Simulation summary

wurtzite CdSe, C-on-Se substitution (C<sub>Se</sub>); HSE06; nearest-neighbor C-Cd distance (charge state -1): 2.20 Å; C dopant offset from the lattice site at q = -1: 0.03 Å; nearest-neighbor C-Cd distance (charge state -2): 2.15 Å; C dopant offset from the lattice site at q = -2: 0.01 Å
zinc-blende CdS, C-on-S substitution (C<sub>S</sub>); DD-RSH-CAM; nearest-neighbor C-Cd distance (charge state 0): 2.27 Å; C dopant offset from the lattice site at q = 0: 0.11 Å; nearest-neighbor C-Cd distance (charge state -1): 2.20 Å; C dopant offset from the lattice site at q = -1: 0.10 Å; nearest-neighbor C-Cd distance (charge state -2): 2.15 Å; C dopant offset from the lattice site at q = -2: 0.02 Å